the gas-phase protolysis CuI + (CH3)3CNH2 → Cu((CH3)3CNH) + HI by collision-limit rate theory on ωB97M-V//ωB97X-D3(BJ) (remark: this method missed its lab check on rates; no saddle was found, and the real rate may be far lower; the pair may be trapped as a complex) → common logarithm of an upper bound on the high-pressure-limit reaction probability per collision at 100 °C -25.6, common logarithm of an upper bound on the high-pressure-limit reaction probability per collision at 200 °C -20.3, common logarithm of an upper bound on the high-pressure-limit reaction probability per collision at 300 °C -16.8, common logarithm of an upper bound on the high-pressure-limit reaction probability per collision at 400 °C -14.3
the gas-phase ligand exchange TiH3Br + BH3 → TiH4 + BH2Br by collision-limit rate theory on ωB97M-V//ωB97X-D3(BJ) (remark: not checked against measurements; no saddle was found, and the real rate may be far lower; the pair may be trapped as a complex) → common logarithm of an upper bound on the high-pressure-limit reaction probability per collision at 100 °C -16.8, common logarithm of an upper bound on the high-pressure-limit reaction probability per collision at 200 °C -13.3, common logarithm of an upper bound on the high-pressure-limit reaction probability per collision at 300 °C -11.0, common logarithm of an upper bound on the high-pressure-limit reaction probability per collision at 400 °C -9.4
the gas-phase ligand exchange TaH3I2 + BH3 → TaH4I + BH2I by collision-limit rate theory on ωB97M-V//ωB97X-D3(BJ) (remark: not checked against measurements; no saddle was found, and the real rate may be far lower; the pair may be trapped as a complex) → common logarithm of an upper bound on the high-pressure-limit reaction probability per collision at 100 °C -15.3, common logarithm of an upper bound on the high-pressure-limit reaction probability per collision at 200 °C -11.9, common logarithm of an upper bound on the high-pressure-limit reaction probability per collision at 300 °C -9.7, common logarithm of an upper bound on the high-pressure-limit reaction probability per collision at 400 °C -8.2
gas-phase protolysis Ni(tmeda)ClF + HF → Ni(tmeda)F2 + HCl, tmeda: tetramethylethylenediamine by collision-limit rate theory on ωB97M-V//ωB97X-D3(BJ) (remark: this method missed its lab check on rates; no saddle was found, and the real rate may be far lower) → common logarithm of an upper bound on the high-pressure-limit reaction probability per collision at 100 °C -8.1, common logarithm of an upper bound on the high-pressure-limit reaction probability per collision at 200 °C -6.4, common logarithm of an upper bound on the high-pressure-limit reaction probability per collision at 300 °C -5.3, common logarithm of an upper bound on the high-pressure-limit reaction probability per collision at 400 °C -4.5